WC run on cotunnite (PbCl2) (space group Pnma), (010) surface, 9.0 Å film finished: VBM depth below vacuum = 7.1 eV
DFT-r2SCAN run on InNi2La2 (space group P4/mbm) finished: formation energy per atom = -0.4 eV per atom
DFT (LDA) run on Zn4HgTe5 (space group I-4), gallium-for-mercury substitution (Ga_Hg), 1 out of 4 finished: theoretical largest eigenvalue gap in the neighborhood of the Fermi level = 0.725 eV, theoretical HOMO-LUMO energy gap ΔE_HL = 0.000 eV
DFT-PBE run on ZrGeTe (space group P4/nmm), (100) surface, 3.8 Å film finished: mean nearest-neighbour (NN) spacing = 2.741 angstrom, z_max − z_min of the slab's atomic positions = 3.599 angstrom, separation of the closest pair of atoms = 2.497 angstrom
DFT (LDA) run on NiCoSi (space group Pnma), (100) face, thickness t = 9.8 Å finished: work function = 4.7 eV
DFT-PBEsol run on NaZnF3 (space group Pnma), (001) surface, 8.1 Å film finished: VBM depth below vacuum = 7.3 eV
DFT (LDA) run on PbSiN2 (space group P3m1), two-dimensional structure, thickness of 2 layers finished: theoretical E_g = 0.0 eV
DFT-PBE run on Ga3In2AlP6 (space group Cm) (remark: doubtful: it includes the strain energy of another functional's geometry) finished: formation energy per atom = -0.4 eV per atom